First-principles data

With r²SCAN-D4//PBE0-D3(BJ), we obtain for the gas-phase reaction Rh(allyl)(CO)2 + H2 → RhH(CO)2 + propene (remark: not checked against measurements) a ΔH_rxn at 298 K of 115.4 kJ/mol.
Calculations on the gas-phase formation of AlH₂(CH₃) and BH₂CH₃ from AlH(CH₃)₂ and BH₃ via ligand exchange with PBE0-D3(BJ)//ωB97X-D3(BJ) (remark: not checked against measurements) yield a ΔrH(298 K) of -14.4 kJ/mol.
With ωB97M(2)//PBE0-D3(BJ), we obtain for the gas-phase reaction ZnMe(NiPr2) → ZnHMe + iPrN=CMe2 (remark: not checked against measurements) a ΔH_rxn at 298 K of 98.6 kJ/mol.
With ωB97M(2)//PBE0-D3(BJ), we obtain for the gas-phase reaction SiBr2 → SiBr + Br a ΔrH(298 K) of 363.2 kJ/mol.
With PBE0-D3(BJ), we obtain for the gas-phase reaction Nb(OMe)5 + H2O → Nb(OH)(OMe)4 + MeOH (remark: not checked against measurements) a ΔH_rxn at 298 K of 5.0 kJ/mol and a reaction entropy ΔSr (298 K, 1 bar) of 9 J/(mol K).
Calculations on the gas-phase reaction RhHBr2 → RhBr + HBr with PBE0-D3(BJ) (remark: not checked against measurements; a ground state's spin is unsure; spin-orbit coupling is treated only roughly) yield a ΔH_rxn at 298 K of 119.8 kJ/mol and a reaction entropy ΔSr (298 K, 1 bar) of 129 J/(mol K).
Calculations on the gas-phase reaction Si(CH3)3(OC(CF3)(CHC(CF3)(O))) → Hhfac + Si(CH2)(CH3)2 (Hhfac: hexafluoroacetylacetone (enol)) with optB88-vdW//PBE0-D3(BJ) (remark: not checked against measurements) yield a ΔrH(298 K) of 278.5 kJ/mol.
Calculations on the gas-phase reaction Si(OiPr)4 + H2S → Si(OiPr)3(SH) + iPrOH with r²SCAN-D4//PBE0-D3(BJ) (remark: not checked against measurements) yield a ΔH_rxn at 298 K of 58.6 kJ/mol.
Calculations on the gas-phase reaction CH3CH2SH + Si(OCH3)(OSiH3)3 → Si(OH)(OSiH3)3 + CH3CH2SCH3 (second reactant: a molecular model of a methoxy group; surface modeled: silica) with PBE0-D3(BJ)//ωB97X-D3(BJ) (remark: not checked against measurements) yield a ΔrH(298 K) of -45.7 kJ/mol.
Calculations on the silylation channel of the gas-phase Ti(CH₃)Cl₃ + SiH₄ reaction leading to Ti(SiH₃)(CH₃)Cl₂ + HCl with PW6B95-D3(BJ)//ωB97X-D3(BJ) (remark: not checked against measurements) yield a ΔrH(298 K) of 182.2 kJ/mol.
With RPBE//PBE0-D3(BJ), we obtain for the gas-phase reaction Al(CH3CH(CH2)CH3)F2 → Al(CH3)F2 + CH3CHCH2 (remark: the same calculation in ωB97M-V missed its lab check) a ΔrH(298 K) of 40.0 kJ/mol.
With CCSD(T)//PBE0-D3(BJ), we obtain for the gas-phase reaction WOCl2 → WOCl + Cl (remark: a ground state's spin is unsure) a ΔrH(298 K) of 440.8 kJ/mol.
With rev-vdW-DF2//PBE0-D3(BJ), we obtain for the gas-phase reaction PhMe → cyclo[CCHCHCHCHCH] + CH3 (remark: not checked against measurements) a ΔrH(298 K) of 423.5 kJ/mol.
Calculations on the gas-phase ligand substitution of HfF₄ with SiH₃N(CH₃)₂, giving Hf(N(CH₃)₂)F₃ and releasing SiH₃F with CCSD(T)//ωB97X-D3(BJ) (remark: not checked against measurements) yield a ΔrH(298 K) of 18.2 kJ/mol.
Calculations on the gas-phase reaction SiCl3N(C(CH3)(NCH3))(CH3) → CH3NC(CH3)NCH2 + SiHCl3 with CCSD(T)//PBE0-D3(BJ) (remark: not checked against measurements) yield a ΔrH(298 K) of 202.9 kJ/mol.
Calculations on the gas-phase reaction AsMe3 + NH3 → AsMe2(NH2) + CH4 with r²SCAN-D4//PBE0-D3(BJ) (remark: not checked against measurements) yield a ΔH_rxn at 298 K of -9.1 kJ/mol.